{"formula": "HfZrCN", "sg": "Cm", "case": "+0.8% uniaxial strain along [100]", "xc": "DFT-LDA", "unit cell dimension a [Å]": 10.77, "unit-cell edge length b [Å]": 3.214, "lattice parameter c [Å]": 9.114, "density ρ [g cm⁻³]": 10.35, "mean distance to the closest neighbouring atom [Å]": 2.264, "distance from carbon to the closest atom in its first coordination shell [Å]": 2.245}
{"formula": "Zn6STe5", "sg": "Cm", "xc": "GGA-PBE", "formation energy [eV atom⁻¹]": -0.49}
{"formula": "GaIn3Se4", "sg": "P3m1", "case": "uniaxial [11-20] strain of +1%", "xc": "PBE+D3(BJ)", "average strain perpendicular to the loading direction [%]": -0.251}
{"formula": "CoFe2Ni", "sg": "P4mm", "case": "uniaxial [110] strain of +4.5%", "xc": "GGA-PBEsol", "D(E) averaged from about 0.4 eV below to about 0.4 eV above EF [states/eV per atom]": 1.021, "degree of spin polarisation around EF [%]": -63.07, "maximum site-projected spin moment [μB]": 2.720, "strain-induced change in total energy [meV per atom]": 17.28, "uniaxial stress (tension positive) [GPa]": 11.79}
{"formula": "Ni4Sb4ScY3", "sg": "P-43m", "xc": "MACE-MPA-0 (machine-learned potential)", "V/N [Å^3/atom]": 21.0}
{"formula": "PbTiNAs", "sg": "P3m1", "xc": "PET-OMat-S (machine-learned potential)", "formation energy [eV atom⁻¹]": -0.43}
{"formula": "B1 silver fluoride", "case": "uniaxial [001] strain of +2.4%", "xc": "PET-MAD-S 1.6 (machine-learned potential)", "lowest zone-center optical phonon frequency (negative if imaginary) [cm⁻¹]": 165.6}
{"formula": "ClHNa2", "sg": "R-3m", "xc": "GGA-PBE", "remark": "doubtful", "birefringence (ne − no)": -0.033}
{"formula": "Mo2Nb2S5Se3", "sg": "P3m1", "case": "(0001)-plane biaxial strain: +2.4%, cell clamped out of plane", "xc": "r²SCAN+D3(BJ)", "mean distance to the closest neighbouring atom [Å]": 2.499, "distance from sulfur to the closest atom in its first coordination shell [Å]": 2.454, "distance from S to its farthest first-shell neighbor [Å]": 2.462}
{"formula": "AgMo", "sg": "P4/mmm", "case": "(001)-plane biaxial strain: +2.4%, cell clamped out of plane", "xc": "DFT-LDA", "D(E) averaged from about 0.2 eV below to about 0.2 eV above EF [states/eV per atom]": 0.706, "average Fermi velocity [10⁵ m/s]": 5.789, "mean in-plane normal stress in the tension-positive convention [GPa]": 11.53}
{"formula": "CGe2Si3", "sg": "P3m1", "case": "-3% (0001) biaxial strain", "xc": "r2SCAN meta-GGA", "D(E) averaged from about 0.2 eV below to about 0.2 eV above EF [states/eV per atom]": 0.172}
{"formula": "MgNbO6Ta", "sg": "P-421m", "case": "-3.6% (001) biaxial strain", "xc": "GGA-PBEsol", "V/N [Å^3/atom]": 10.9}